DFT results

AgZn4 (space group Immm)
functional: r²SCAN
imaginary part of the interband dielectric function at 0.5 eV: 104
imaginary part of the interband dielectric function at 0.75 eV: 75
imaginary part of the interband dielectric function at 1 eV: 41
imaginary part of the interband dielectric function at 1.25 eV: 33
imaginary part of the interband dielectric function at 1.5 eV: 27
imaginary part of the interband dielectric function at 2 eV: 15

K2PuO2F4 (space group C2/m)
functional: r²SCAN
magnitude of the Pu spin magnetic moment with spin-orbit coupling: 1.52 Bohr magnetons
net μ_spin (SOC): 1.88 μB per formula unit